We ran r2SCAN+rVV10 on ZrCl3 (P6_3/mcm, #193) (remark: in its own antiferromagnetic order) and found that its magnetic moment is 0.00 μB/atom. We ran r2SCAN+U on Ca2CoRuO6 (P-1, #2) and found that its magnetic moment is 0.00 μB/atom. We ran r2SCAN+rVV10 on Ba6RhO2 (P-1) and found that its magnetic moment is 0.00 μB/atom. We ran r2SCAN+U on Ti2TaO6 (P4_2nm, #102) and found that its magnetic moment is 0.00 μB/atom. When K5UO6 (C2/m, #12) is calculated with r²SCAN, the magnetic moment is 0.00 μB/atom. We ran r²SCAN on Bi7O4(PO4)4 (P-1) and found that its magnetic moment is 0.00 μB/atom. We ran r²SCAN on BaSr2Mg2 (Cmcm) and found that its magnetic moment is 0.00 μB/atom. When Fr2CoCl5 (I4mm) is calculated with r2SCAN+U+rVV10, the magnetic moment is 0.25 μB/atom. We ran r²SCAN on PuNF (P4/nmm, #129) and found that its magnetic moment is 1.33 μB/atom. We ran r2SCAN+U on AgPu(PO4)2 (P-1, #2) and found that its magnetic moment is 0.00 μB/atom. When Ba2CoSbO6 (C2/m) is calculated with r2SCAN+U, the magnetic moment is 0.00 μB/atom. We ran r2SCAN+U+rVV10 on TlPbMnCl6 (P1, #1) and found that its magnetic moment is 0.44 μB/atom. When Rb3Ce3USe8 (R-3m) is calculated with r2SCAN+rVV10, the magnetic moment is 0.33 μB/atom. When Cs3O (P63/mcm) is calculated with r2SCAN+rVV10, the magnetic moment is 0.00 μB/atom. When Ag2TcBr4F2 (P-1, #2) is calculated with r2SCAN+rVV10, the magnetic moment is 0.00 μB/atom. We ran r2SCAN+rVV10 on Rb8I3Br4 (C2/m, #12) and found that its magnetic moment is 0.00 μB/atom. When CaBi(BO3)2 (R-3, #148) is calculated with r²SCAN, the magnetic moment is 0.00 μB/atom. When Sr6PdP2N (P2_1/c, #14) is calculated with r2SCAN+rVV10, the magnetic moment is 0.00 μB/atom. When α-Li2IrO3 is calculated with r2SCAN+D4, the magnetic moment is 0.00 μB/atom. When Rb2BiMg3F12 (R-3m) is calculated with r²SCAN, the magnetic moment is 0.00 μB/atom. We ran r2SCAN+rVV10 on Sr8PdCu2 (C2/m, #12) and found that its magnetic moment is 0.00 μB/atom. When Tl2CrSnBr6 (P-1, #2) is calculated with r2SCAN+U+rVV10, the magnetic moment is 0.00 μB/atom. When Sr7Y6F31 (R3, #146) is calculated with r²SCAN, the magnetic moment is 0.00 μB/atom. We ran r2SCAN+rVV10 on Ba6AsN (C2/m, #12) and found that its magnetic moment is 0.00 μB/atom. When MgVO3 (P-1, #2) is calculated with r2SCAN+U, the magnetic moment is 0.00 μB/atom. We ran r²SCAN on Bi5Ge2O12 (C2/m, #12) and found that its magnetic moment is 0.00 μB/atom. We ran r²SCAN on Li4Pu3S8 (R-3m, #166) and found that its magnetic moment is 0.80 μB/atom. We ran r2SCAN+rVV10 on K3Sr2NpSe6 (C2/m, #12) and found that its magnetic moment is 0.00 μB/atom. When ordered Ba2Sb0.5P0.5 (C2/c, #15) is calculated with r2SCAN+rVV10, the magnetic moment is 0.00 μB/atom. When Rb5P2Br2 (Cmce, #64) is calculated with r2SCAN+rVV10, the magnetic moment is 0.00 μB/atom. We ran r²SCAN on Sr4Mg (I4/m) and found that its magnetic moment is 0.00 μB/atom. When NaCl-type SmS (4f electrons treated as valence) is calculated with PBEsol, the magnetic moment is 2.93 μB/atom.